Computed values

crystal, symmetry, system, method, result
AsTeSe3, "P2_1/m, monoclinic", -, "r2SCAN, intrinsic part, bands filled at 300 K", "unconventional spin Hall conductivity (r²SCAN, spin polarisation along the spin flow) 110 ħ/e S/cm; intrinsic spin Hall conductivity calculated with r²SCAN 21 ħ/e S/cm"
Mg3In2S6, "C2/m, monoclinic", -, "r2SCAN, from the elastic constants", longitudinal sound velocity vl (polycrystalline average) 5.65 km s⁻¹; transverse elastic wave velocity vt of the polycrystalline material 3.37 km s⁻¹; θD from the elastic constants Cij 407 K
NaScTe2, R-3m, -, HSE06, average volume per atom 28.9 Å³/atom
CuHg2AlSe4, I-42m, (101) surface, r2SCAN+rVV10, specific surface energy 0.40 J m⁻²